compound & space group & system & theory & result \\
\hline
K3BaNb4O12 (potassium barium niobium oxide) & #229 & - & DFT (r2SCAN) & formation energy -2.9 eV/atom \\
Ca2HfMnC2N2 & P63/mmc & - & DFT (r2SCAN) & volume 13 Å³/atom \\
Hf2MoO7 & P21/m & - & r2SCAN+rVV10 & volume 15 Å³/atom \\
Rh2SbTe6 & #29 & non-spin-polarized & r2SCAN+rVV10 & density 7.50 g/cm³; cohesive energy 3.54 eV/atom; states at Fermi level 0.111 per eV per atom \\
Co6Ga5Ge & Cmmm & - & DFT (r2SCAN) & shear modulus 88 GPa; Young's modulus 228 GPa \\
BeFeS2 (beryllium iron sulfide) & #160 & - & DFT (r2SCAN) & density 3.24 g/cm³; energy above competing phases 84 meV/atom; cohesive energy 4.39 eV/atom \\
LiB3O5 & #4 & (001) slab & DFT (r2SCAN) & surface energy 0.6 J/m2 \\
GaNb3N6 (gallium niobium nitride) & #36 & - & DFT (r2SCAN) & net magnetic moment 0.0 μB/atom \\
RhZrSbSe5 & #12 & - & r2SCAN+rVV10 & volume 24 Å³/atom \\
Ti12Mn12N5 (titanium manganese nitride) & #216 & - & DFT-PBEsol & bulk modulus 227 GPa \\
Sc3Ni5Cu7Cd3 & P3m1 & - & DFT (r2SCAN) & volume 14 Å³/atom \\
Sr4Ca2PbSnO2 & #65 & - & r2SCAN+rVV10 & formation energy -1.7 eV/atom \\
ZrRh4Ir & P4/mmm & (112) surface & DFT (r2SCAN) & surface energy 2.4 J/m2 \\
γ′-Fe3PdN & - & - & DFT (r2SCAN) & bulk modulus 206 GPa \\
Ag2NbO3 (silver niobium oxide) & #12 & - & DFT (r2SCAN) & net magnetic moment 0.0 μB/atom \\
SbSe2 & #12 & - & r2SCAN+rVV10 & volume 28 Å³/atom \\
CuRuO3 (copper ruthenium oxide) & #65 & - & DFT (r2SCAN) & formation energy -0.9 eV/atom \\
Co-Rh-Ga compound Co2RhGa4 & #139 & - & DFT (r2SCAN) & bulk modulus 154 GPa \\
PtIn2Se5 (platinum indium selenide) & #164 & - & r2SCAN+rVV10 & net magnetic moment 0.0 μB/atom \\
CuGa3P2S2 & #115 & - & r2SCAN+rVV10 & net magnetic moment 0.0 μB/atom \\
BiNbSbSe6 & P-1 & - & r2SCAN+rVV10 & formation energy -0.4 eV/atom \\
NbV3O8 (niobium vanadium oxide) & #5 & - & r2SCAN+U & volume 11 Å³/atom \\
YCu3O6 (yttrium copper oxide) & #206 & - & DFT (r2SCAN) & density 5.46 g/cm³; energy above competing phases 242 meV/atom; cohesive energy 4.54 eV/atom \\
Zn2Au2O3 (zinc gold oxide) & #2 & - & DFT (r2SCAN) & computed least direct gap 0.90 eV \\